Computed values

Compound; Space group; System; Functional; Electronic DOS in a window of about ±0.4 eV centered on the Fermi energy [states/eV per atom]
tetragonal LaZnSi; I-4m2, no. 119; La_i^{0} center, 30-atom cell; DFT-r2SCAN; 0.414
Hf4NiSn; P4/mcc; -; DFT-PBEsol; 1.049
Y2Ni12P7; P-6; -; DFT-HSE06; 0.346
tetragonal VW2B2; P4/mbm, no. 127; Ti_V center, 1 in 6; DFT-HSE06; 0.318